DFT results

[r²SCAN+rVV10] amorphous SiO2 of ordinary density, built by bond switching, one H2O molecule, at one cell's bottleneck, in a ring of 7 Si and 7 O atoms, centred 2.37 Å from the nearest atom of the undisturbed glass, closest contact H to O 1.72 Å, at the transition state (remark: the glass is a bond-switching model): harmonic wavenumber of the guest with the glass held still (highest mode) = 3840 cm-1, harmonic wavenumber of the guest with the glass held still (2nd highest mode) = 3740 cm-1, harmonic wavenumber of the guest with the glass held still (3rd highest mode) = 1630 cm-1, harmonic wavenumber of the guest with the glass held still (4th highest mode) = 520 cm-1, harmonic wavenumber of the guest with the glass held still (5th highest mode) = 400 cm-1, harmonic wavenumber of the guest with the glass held still (6th highest mode) = 330 cm-1
[r²SCAN+rVV10] amorphous porous organosilicate (SiCOH) with a 2:3 molar ratio of methyl groups to silicon (Si27C18O45H54 structural model), one CO molecule, most stable site in a single supercell, center 3.03 Å from the nearest unperturbed host atom, shortest guest–host distance d(O–H) = 2.77 Å, static (remark: the glass is a bond-switching model): harmonic wavenumber of the guest with the glass held still (highest mode) = 2190 cm-1, harmonic wavenumber of the guest with the glass held still (2nd highest mode) = 110 cm-1, harmonic wavenumber of the guest with the glass held still (3rd highest mode) = 80 cm-1, harmonic wavenumber of the guest with the glass held still (4th highest mode) = 70 cm-1, harmonic wavenumber of the guest with the glass held still (5th highest mode) = 50 cm-1, harmonic wavenumber of the guest with the glass held still (6th highest mode) = 40 cm-1